DFT results

cubic Y2O3 in Ia-3, Al on Y's site next to Hf on Y's site, charge 0, spin 1/2, on the Y site with 6 O at a mean 2.28 Å and the Y site with 6 O at a mean 2.28 Å, about C1 symmetry, nucleus: Y with 6 O at 2.24 to 2.52 Å, with the most spin by PBEsol on HSE06 geometries (remark: hardly checked against measurements for such a metal; the orbital term is left out, and may be large; the isotropic part lacks core polarization) -> isotropic ⁸⁹Y hyperfine coupling a -66.4 MHz, axial ⁸⁹Y hyperfine coupling b (A∥ = a + 2b) -1.92 MHz